| crystal | symmetry | case | functional | surface energy γ [J m⁻²] |
|---|---|---|---|---|
| Ag2TeS3 | Cc | (010) surface, 11.4 Å film | r²SCAN | 0.3 |